Computed values

- the gas-phase dissociation Rh(EtCp)(C2H4)2 → Rh(C2H4)2 + EtCp: B2GP-PLYP-D3(BJ)//ωB97X-D3(BJ) (remark: not checked against measurements) bond dissociation energy at 0 K 3.87 eV
- gas-phase dissociation HfCl3(OSiMe3) → HfCl2(OSiMe3) + Cl: ωB97M-V//ωB97X-D3(BJ) (remark: not checked against measurements) bond dissociation energy at 0 K 5.33 eV
- dissociation of gaseous Fe(CO)4 into Fe(CO)3 and CO: r²SCAN-D4//ωB97X-D3(BJ) (remark: not checked against measurements; a ground state's spin is unsure) bond dissociation energy at 0 K 1.67 eV
- the gas-phase dissociation InI2 → InI + I: B2GP-PLYP-D3(BJ)//ωB97X-D3(BJ) (remark: not checked against measurements) bond dissociation energy at 0 K 0.99 eV
- the gas-phase dissociation SiCl3Br → SiCl3 + Br: B2GP-PLYP-D3(BJ)//ωB97X-D3(BJ) (remark: not checked against measurements) bond dissociation energy at 0 K 3.87 eV
- gas-phase dissociation InH2(OiPr) → InH2 + OiPr: CCSD(T)//ωB97X-D3(BJ) (remark: not checked against measurements) bond dissociation energy at 0 K 3.53 eV
- H atom loss from gaseous TaH4 to form TaH3: r²SCAN-D4//ωB97X-D3(BJ) (remark: not checked against measurements) bond dissociation energy at 0 K 2.94 eV
- gas-phase dissociation Y(MeCp)2 → Y(MeCp) + MeCp: PBE0-D3(BJ)//ωB97X-D3(BJ) (remark: not checked against measurements; a ground state's spin is unsure) bond dissociation energy at 0 K 4.18 eV